Si8CGe7 (Cm), B substituting for Si (site 6 of 6), 1 in 24 by DFT-r2SCAN → unit-cell parameter a 12.52 Å, unit cell dimension b 7.551 Å, lattice constant c 9.039 Å, average distance from the dopant atom to the nearest neighboring atom 1.772 Å, ΔV/V (per-atom volumes) -1.694 %
Ba4SrO5 (barium strontium oxide) (I4/m, tetragonal), H-on-O substitution (next to 4 Ba and 2 Sr), 1 out of 20 by DFT-r2SCAN → unit-cell parameter a 8.647 Å, lattice constant c 5.486 Å, average distance from the dopant site to its 6 nearest neighbors 2.850 Å, ΔV/V (per-atom volumes) 0.212 %
HfCo6As4 (hafnium cobalt arsenide) (P-6m2, hexagonal), Bi-on-As substitution (9-fold site), 1 out of 12 by DFT-PBEsol → unit-cell parameter a 6.787 Å, lattice constant c 3.543 Å, average distance from the dopant site to its 9 nearest neighbors 2.534 Å, ΔV/V (per-atom volumes) 2.979 %
Mg2GeO4 (Cmc21) by DFT-HSE06 → unit-cell parameter a 2.854 Å, unit cell dimension b 9.587 Å, lattice constant c 9.565 Å, density ρ 4.701 g/cm³, avg. NN distance rNN 1.921 Å, mean Ge–neighbor distance (6 nearest neighbors) 1.914 Å [observed: Mg2GeO4 (olivine, Pnma): density = 4.04 g/cm³]